First-principles data

reaction MoF6* + B* → MoF5* + BF* on the Mo(110) surface by rev-vdW-DF2 (remark: this method puts whole depositions too far uphill; an adsorbed state has a lower form, perhaps behind a barrier) -> reaction energy at infinite separation of the adsorbed species -2.25 eV
gaseous Zn(CH2Ph)Cl, name: (benzyl)chlorozinc by binary-encounter-Bethe (BEB) theory on Hartree-Fock orbitals with an ωB97M-V threshold (remark: not checked against measurements) -> total electron impact ionisation cross-section at 10 eV 0.439 Å², total electron impact ionisation cross-section at 12 eV 1.22 Å², total electron impact ionisation cross-section at 15 eV 3.40 Å², total electron impact ionisation cross-section at 20 eV 7.72 Å², total electron impact ionisation cross-section at 30 eV 13.9 Å², total electron impact ionisation cross-section at 50 eV 19.2 Å²